| formula | symmetry | system | method | remark | result |
|---|---|---|---|---|---|
| AlBTa(001) slab | No. 63 | thickness t = 7.7 Å | HISS | - | workfunction 4.1 eV |
| Al2Mg4N7SeTa2 | No. 1 | long dopant–dopant distance | GW (G₀W₀@r2SCAN) | - | computed widest band gap in the vicinity of the Fermi level 2.597 eV; computed highest occupied to lowest unoccupied eigenvalue gap 1.316 eV |
| nickel monosilicide | - | thin (001)-oriented layer, thickness of about 8 Å, with substitution of the outermost Ni by Co | PBEsol | - | mean NN distance 2.243 Å; thickness d from the bottommost to the topmost atom 6.564 Å; nearest-neighbour distance from a substitution site to the rest of the slab 2.213 Å |
| ZnTe | F-43m | Ta substituting for Zn, 1 in 16 | HSE06 | doubtful: it includes the strain energy of another functional's geometry | substitution energy E_sub 3.7 eV |
| S7Sn4Te | No. 6 | neutral S-on-Sn antisite (site 1 of 4), supercell of 24 atoms | r2SCAN+D3(BJ) | - | average outward breathing displacement of the defect's nearest neighbours -0.003 Å; maximum host-atom displacement 0.455 Å |
| SnTa3V4 | No. 123 | neutral vacant Ta site (site 3 of 3), 32-atom supercell, elemental reference states | r2SCAN+D3(BJ)+SOC | - | formation energy 3.3 eV |
| Ni2RhSc3 | No. 123 | - | PBEsol | - | compression modulus 129 GPa |
| I2SeSr2 | No. 12 | - | HSE06+D3 | - | computed energy gap 3.9 eV |